trigonal InGaWO6 in P-31c, trigonal, -1.5% uniaxial strain along [0001]; HSE06; cell parameter a 5.082 Å; cell parameter along the c axis 9.107 Å; crystal density 7.570 g cm⁻³; average nearest-neighbour interatomic distance 1.951 Å; shortest W nearest-neighbour distance 1.914 Å; distance from tungsten to the furthest atom in its first coordination sphere 1.914 Å